DFT results

Q: What does r²SCAN give for Pd₃AuSb₆Te₂ [R3̄]?
A: The small-sphere absorption in water over the 400–700 nm range is 11 μm²/μm³ and the small-sphere absorption in water over the 700–1350 nm range is 4.2 μm²/μm³.

Task: estimate the r²SCAN result for Rh₂AuZn₃ [P4/mmm].
Answer: ħω_p 5.33 eV, root-mean-square Fermi velocity 7.80 ×10⁵ m/s, figure of merit ρ0λ 14.1 ×10⁻¹⁶ Ω m², ħω_p,min 4.69 eV, ħω_p (max) 5.63 eV and figure of merit ρλ along the optimal transport axis 12.3 ×10⁻¹⁶ Ω m²

Q: What does r²SCAN give for SrAu₃Sn₃ [Pmmn]?
A: The small-sphere absorption in water over the 400–700 nm range is 13 μm²/μm³ and the small-sphere absorption in water over the 700–1350 nm range is 3.7 μm²/μm³.

Q: What does r²SCAN give for BaPdZrS₃ [P2₁/m]?
A: The ħω_p is 0.31 eV, the root-mean-square Fermi velocity is 1.67 ×10⁵ m/s, the figure of merit ρ0λ is 940 ×10⁻¹⁶ Ω m², the ħω_p,min is 0.19 eV, the ħω_p (max) is 0.42 eV and the figure of merit ρλ along the optimal transport axis is 543 ×10⁻¹⁶ Ω m².

Q: What does r²SCAN give for CsK(H₆TeO₆)(SO₄) [P2₁/c]?
A: The ∂Eg/∂p is 150 meV/GPa, the calculated derivative of the band gap with respect to ln V is -4.29 eV, the calculated dE_g^dir/d ln V is -4.36 eV and the bulk modulus (K) is 28.5 GPa.

Task: estimate the r²SCAN result for Ba₂Rh₃IrSn₄ [P4̄m2].
Answer: ε″ (interband, 3 eV) 7.2 and ε″ (interband, 5 eV) 6.4

Task: estimate the r²SCAN result for Ce₃Os [Pnma].
Answer: mean atomic volume 28.3 Å³/atom

Task: estimate the r²SCAN result for PdAsO₄ [C2/c].
Answer: electron DOS effective mass 14 m_0, CB effective density of states at 300 K 1.3e+21 cm^-3, gap to the next-higher conduction band in the same spin channel 0.00 eV, hole effective mass mp* 4.2 m_0, hole density-of-states effective mass 8.0 m_0 and effective valence band density of states (300 K) 5.6e+20 cm^-3